Calculated properties

We ran HSE06 on BaPt4In (F-43m) (remark: doubtful) and found that its mean density of states in a window of roughly ±0.4 eV centred on E<sub>F</sub> is 0.270 states/eV per atom.